Computed values

Compound; Space group; Case; Functional; Remark; Result
ordered Ga0.75Al0.25P0.75As0.25; Cm; +2.4% biaxial strain in the (001) plane; HSE06@PBE; -; theoretical minimum vertical band gap 1.885 eV
C4V3Zr3; P3m1; -; optB88-vdW; -; "spin polarization near the Fermi level 19.11 %; largest local magnetic moment (spin contribution) 0.860 μ_B"
ordered In0.5Ga1.5O3; Cm; +2.4% uniaxial strain along [001]; PBE; -; "elastic strain energy 3.905 meV per atom; uniaxial stress (tension positive) 4.547 GPa"
spinel CoO4Rh2; -; at 4 GPa; PBE; -; net magnetization 0.43 μ_B/atom
Al2Ga2O8Sn; C2/m; +3% uniaxial strain along [001]; mBJ; -; m_e* 0.43 mₑ
LaAu; Cmcm; -; PW91; -; theoretical band gap 0.00 eV
Al3PAsSb; P3m1; -1% uniaxial strain along [11-20]; PBE; -; "elastic strain energy 0.784 meV per atom; uniaxial stress (tension positive) -0.994 GPa"
KNaCl2; P-3m1; +1.5% biaxial strain in the (0001) plane, other dimensions held; PBE0; -; theoretical minimum vertical band gap 6.921 eV
CIn2S; P3m1; +2% biaxial strain in the (0001) plane; r²SCAN+D3(BJ); -; volume 21.3 Å3/atom
BaH3In; Pm-3m; -; r2SCAN; -; formation energy per atom -0.10 eV per atom
TaNb3P4; C2; -0.5% uniaxial strain along [100]; rev-vdW-DF2; -; "elastic strain energy 0.460 meV per atom; uniaxial stress (tension positive) -1.836 GPa"
Mo2S9W; P-3m1; -; PET-MAD-S 1.6 (machine-learned potential); -; lowest zone-center optical phonon frequency (negative if imaginary) 10.16 1/cm
Al2Co3Rh3; P-6m2; -; PBEsol; -; "ρ_calc 8.912 g/cm3; average nearest-neighbor distance 2.569 Å; cell parameter a 5.293 Å; c lattice constant 4.143 Å; mean distance d_avg of the 12 nearest atoms from the Rh site 2.613 Å"
Ba2Bi2Zn; Ibam; -1.5% biaxial strain in the (010) plane; PBE; -; "distance from Zn to its farthest first-shell neighbor 2.878 Å; perpendicular strain ε_⊥ along the (010) normal 0.717 %"
ordered CdS0.8Se0.2; Cm; -; PET-OMat-S (machine-learned potential); -; bulk elastic modulus 51 GPa
N2SiZn; P3m1; at 5 GPa; PW91; doubtful: it includes the strain energy of another functional's geometry; H − H(R3m) 13.21 meV per atom
Mo2O11Ta2; R-3m; -; PBE+D3(BJ); doubtful; orientationally averaged effective hole mass (harmonic average) 2.506 mₑ
Li2TaPO6; R3; -; PW91; -; m_e* 1.23 mₑ
ZrTi3Si2Ge2; Pm; +0.8% biaxial strain in the (010) plane; PBE; -; volume 16.5 Å3/atom
Fe6Ga6Sc; Immm; -; PBE; -; net magnetization 0.81 μ_B/atom
H4PtRb2; I4/mmm; -; WC; -; theoretical band gap 2.54 eV
MgCdZn2O4; Amm2; -; PBEsol; -; volume 13.5 Å3/atom
S4SnZr; P-3m1; -; HSE06; -; theoretical band gap 1.82 eV
CeTe3; -; 2D form; r²SCAN+rVV10; doubtful; net magnetization 0.20 μ_B/atom